| crystal | space group | system | method | result |
|---|---|---|---|---|
| Al2 Ge2 Yb1 | P-3m1 | (10-10) surface plane, terminated by half a plane of Yb over AlGe | DFT (r2SCAN) | change in distance of the outermost Yb atoms from the slab midplane on relaxation -0.27 Å |
| Ca1 Mn8 S16 | P-3m1 | (0001) surface plane, terminated by 4 S over 4 Mn | r2SCAN+rVV10 | change in distance of the outermost S atoms from the slab midplane on relaxation 0.00 Å |
| Ba1 N2 Si1 | Cmce | (041) surface plane, terminated by Ba over N and SiN | DFT (r2SCAN) | change in distance of the outermost Ba atoms from the slab midplane on relaxation -0.17 Å |
| ZrIr | Pm-3m | (100) surface, ending in half a plane of Ir over Zr | DFT (r2SCAN) | change in distance of the outermost Ir atoms from the slab midplane on relaxation -0.28 Å |
| Ag2 Hg1 S4 Si1 | Pmn21 | (010) surface plane, terminated by Ag2S2 over SiS | DFT (r2SCAN) | change in distance of the outermost S atoms from the slab midplane on relaxation 0.15 Å; change in distance of the outermost Ag atoms from the slab midplane on relaxation -0.57 Å |
| Ir1 O2 | Pa-3 | (110) surface plane, terminated by O over Ir2O2 | DFT (r2SCAN) | change in distance of the outermost O atoms from the slab midplane on relaxation -0.02 Å |
| Ni1 O3 Sr1 | P63mc | (11-20) surface plane, terminated by O over SrNiO | r2SCAN+U | change in distance of the outermost O atoms from the slab midplane on relaxation -0.14 Å |
| fcc Ca | Fm-3m | (100) surface plane, terminated by Ca over Ca | DFT (r2SCAN) | change in distance of the outermost Ca atoms from the slab midplane on relaxation -0.07 Å |
| emplectite BiCuS2 | - | (100) surface plane, terminated by S over S and Bi2Cu2 | r2SCAN+rVV10 | change in distance of the outermost S atoms from the slab midplane on relaxation 0.16 Å |
| delta-Ni5Ga3 | - | (221) surface plane, terminated by NiGa over Ni3Ga | DFT (r2SCAN) | change in distance of the outermost Ni atoms from the slab midplane on relaxation -0.14 Å; change in distance of the outermost Ga atoms from the slab midplane on relaxation 0.08 Å |
| ScAlN2 | Pmc21 | (110) surface, ending in ScAlN2 over ScAlN2 | DFT (r2SCAN) | change in distance of the outermost Al atoms from the slab midplane on relaxation -0.40 Å; change in distance of the outermost Sc atoms from the slab midplane on relaxation 0.03 Å |
| orthorhombic SrGe2 | - | (101) surface plane, terminated by SrGe2 over Ge | DFT (r2SCAN) | change in distance of the outermost Sr atoms from the slab midplane on relaxation -0.55 Å; change in distance of the outermost Ge atoms from the slab midplane on relaxation 0.09 Å |
| Ba5 Bi3 O1 | I4/mcm | (101) surface plane, terminated by half a plane of Ba over Bi, pattern: 1 of 2 that end so | r2SCAN+rVV10 | change in distance of the outermost Ba atoms from the slab midplane on relaxation -0.35 Å |
| Ho1 Pt2 Si1 | Pnma | (100) surface plane, terminated by Ho over Si | DFT (r2SCAN) | change in distance of the outermost Ho atoms from the slab midplane on relaxation -0.24 Å |
| B4 Fe2 Mn1 | Immm | (001) surface plane, terminated by Fe over B | DFT (r2SCAN) | change in distance of the outermost Fe atoms from the slab midplane on relaxation -0.05 Å |
| OsBr4 | Pbca | (010) surface, ending in half a plane of Br over half a plane of Br and Os | r2SCAN+rVV10 | change in distance of the outermost Br atoms from the slab midplane on relaxation 0.02 Å |
| N2 O1 Zr6 | Pnnm | (001) surface plane, terminated by half a plane of Zr2O over Zr2N | DFT (r2SCAN) | change in distance of the outermost Zr atoms from the slab midplane on relaxation -0.17 Å; change in distance of the outermost O atoms from the slab midplane on relaxation -0.09 Å |
| S1 Se1 Si1 | C2/m | (100) surface plane, terminated by Se over S | r2SCAN+rVV10 | change in distance of the outermost Se atoms from the slab midplane on relaxation 0.08 Å |
| BaCuAs | P63/mmc | (10-10) surface, ending in half a plane of Ba over CuAs | r2SCAN+rVV10 | change in distance of the outermost Ba atoms from the slab midplane on relaxation -0.11 Å |
| Bi2 Cs2 Pd1 | Cmcm | (110) surface plane, terminated by Cs over Bi and Cs | r2SCAN+rVV10 | change in distance of the outermost Cs atoms from the slab midplane on relaxation -0.33 Å |
| Ag1 Co1 O4 Pt1 | Imma | (101) surface plane, terminated by half a plane of Co over Ag | r2SCAN+U | change in distance of the outermost Co atoms from the slab midplane on relaxation -0.22 Å |
| Zr2WO4(PO4)2 | Pbcn | (100) surface, ending in O over O, O and P | DFT (r2SCAN) | change in distance of the outermost O atoms from the slab midplane on relaxation -0.14 Å |
| Nd2 Te3 | Pnma | (101) surface plane, terminated by Te over Te and NdTe | r2SCAN+rVV10 | change in distance of the outermost Te atoms from the slab midplane on relaxation 0.06 Å |
| ordered SrSn0.5Ge0.5 | P21/m | (001) surface plane, terminated by Sr over Ge | DFT (r2SCAN) | change in distance of the outermost Sr atoms from the slab midplane on relaxation -0.13 Å |